{"formula": "hydroxylated (001) face of monoclinic-phase HfO2 bearing 7.6 bridging OH groups per square nanometer", "case": "C atom (in C3H9Si; bonded to 3 H and Si; one of 3 alike) of the adsorbed product of the step O-H* + SiMe3(NMe2) → O-SiMe3* + HNMe2, adsorbate coverage of 0.95 per nm²", "xc": "r2SCAN ΔSCF on r2SCAN+rVV10 geometries", "remark": "its lab check passed, but had no case like this; the product may have lower forms", "core-level C 1s binding energy (from the vacuum level of the adsorbate-free surface, calibrated to one measured line) [eV]": 288.98}
{"formula": "adsorbate-free Mo (110) facet", "case": "C atom (bonded to H and 2 C; one of 2 alike) of intact adsorbed RuCp2, adsorbate coverage of 0.89 per nm²", "xc": "RPBE ΔSCF on r2SCAN+rVV10 geometries", "remark": "its lab check passed, but had no case like this; partly dissociated, with a bond stretched by over 18%", "core-level C 1s binding energy (from the Fermi level, calibrated to one measured line) [eV]": 283.89}
{"formula": "amorphous SiO2 with 4.1 Si-CH3 per nm²", "case": "C atom (in a molecule with no bond to the surface; bonded to H and 2 C; one of 5 alike) of intact adsorbed aniline, coverage 0.69 per nm²", "xc": "HSE06 ΔSCF on r2SCAN+rVV10 geometries", "remark": "its lab check passed, but had no case like this; one small patch, and a learned potential made the glass", "core-level C 1s binding energy (from the vacuum level of the adsorbate-free surface, calibrated to one measured line) [eV]": 288.75}
{"formula": "adsorbate-free Ir (111) facet", "case": "C atom (in CO; bonded to O, and to Ir of the surface; one of 2 alike) of reacted CoCp(CO)2 (split into C5H5Co (on Ir) and 2 × CO (on Ir)), adsorbate coverage of 0.98 per nm²", "xc": "r2SCAN ΔSCF on r2SCAN+rVV10 geometries", "remark": "its lab check passed, but had no case like this; other products may be lower", "core-level C 1s binding energy (from the Fermi level, calibrated to one measured line) [eV]": 286.19}
{"formula": "adsorbate-free Ru (0001) facet", "case": "C atom (in CO; bonded to O, and to 3 Ru of the surface) of reacted RuCpEt(CO)2 (split into C8H10ORu (on Ru) and CO (on Ru)), adsorbate coverage of 0.99 per nm²", "xc": "RPBE ΔSCF on r2SCAN+rVV10 geometries", "remark": "its lab check passed, but had no case like this; other products may be lower", "core-level C 1s binding energy (from the Fermi level, calibrated to one measured line) [eV]": 284.91}
{"formula": "silicon (100) surface (2×1) whose dimers each carry one hydrogen atom and one OH group, with all the groups on the same side of the row", "case": "C atom (in C5H8O2; bonded to 2 C and O) of reacted acetylacetone (enol) (inserted into a surface Si-Si bond), adsorbate coverage of 0.85 per nm²", "xc": "r2SCAN ΔSCF on r2SCAN+rVV10 geometries", "remark": "other products may be lower", "core-level C 1s binding energy (from the vacuum level of the adsorbate-free surface, calibrated to one measured line) [eV]": 290.64}
{"formula": "am-InGaZnO4 with a surface OH concentration of 6.9 per nm²", "case": "C atom (bonded to 3 H and N; one of 10 alike) of intact adsorbed Ta(NMe2)5, adsorbate coverage of 0.86 per nm²", "xc": "r2SCAN ΔSCF on r2SCAN+rVV10 geometries", "remark": "its lab check passed, but had no case like this; one small patch, and a learned potential made the glass; the surface is metastable, as it has a lower form; at best metastable, as a reacted form is lower", "core-level C 1s binding energy (from the vacuum level of the adsorbate-free surface, calibrated to one measured line) [eV]": 289.90}
{"formula": "clean (0001) surface of β-Si3N4", "case": "C atom (bonded to 3 H, and to Si of the surface) of intact adsorbed InMe3, adsorbate coverage of 0.67 per nm²", "xc": "PBEsol ΔSCF on r2SCAN+rVV10 geometries", "remark": "its lab check passed, but had no case like this; the surface is metastable, as it has a lower form; partly dissociated, with a bond stretched by over 18%; at best metastable, as a reacted form is lower", "core-level C 1s binding energy (from the vacuum level of the adsorbate-free surface, calibrated to one measured line) [eV]": 289.75}
{"formula": "clean (001)-oriented C54 TiSi2 surface", "case": "C atom (bonded to 3 H and Si, and to Ti of the surface; one of 2 alike) of intact adsorbed SiMe3(NHSiMe3), adsorbate coverage of 0.64 per nm²", "xc": "RPBE ΔSCF on r2SCAN+rVV10 geometries", "remark": "its lab check passed, but had no case like this; the thin slab distorts; the surface is metastable, as it has a lower form; a bond of the surface opens", "core-level C 1s binding energy (from the Fermi level, calibrated to one measured line) [eV]": 284.64}
{"formula": "bare α-Al2O3(0001)", "case": "C atom (bonded to H, O and 2 C; one of 4 alike) of intact adsorbed Ti(OiPr)4, coverage 0.73 per nm²", "xc": "r2SCAN ΔSCF on r2SCAN+rVV10 geometries", "remark": "its lab check passed, but had no case like this", "core-level C 1s binding energy (from the vacuum level of the adsorbate-free surface, calibrated to one measured line) [eV]": 291.51}